Simulation summary

We ran transition-state theory on rev-vdW-DF2//r2SCAN+rVV10 on the reaction O-[C3H9Si]* + MoCl5 → O-MoCl4* + [C3H9Si]Cl at a full inhibitor layer of (dimethylamino)trimethylsilane (bound by SiMe3(NMe2) + H* → SiC3H9* + C2H7N; 2.0 per nm²), less one molecule per cell, on β-Si3N4(0001) surface with OH and NH densities of 6.0 and 6.0 nm⁻², respectively (1.50 nm² cell, gas at 10 Pa) (remark: not checked against measurements; an unconfirmed saddle; the slab has a lower form; with estimated vibrations) and found that its base-10 logarithm of the per-site net rate in s⁻¹ at 250 °C, assuming no competing reactions is -18.5, its base-10 logarithm of the per-site net rate in s⁻¹ at 400 °C, assuming no competing reactions is -14.5 and its base-10 logarithm of the per-site net rate in s⁻¹ at 550 °C, assuming no competing reactions is -11.9.